First-principles data

Rh [Fm-3m], randomly placed Zn atoms on Rh sites, 5.8 per 100 lattice sites by PBEsol -> minimum Zn–Zn nearest-neighbor distance 2.68 angstrom, minimum Zn–Rh nearest-neighbor distance 2.64 angstrom, minimum Rh–Rh nearest-neighbor distance 2.64 angstrom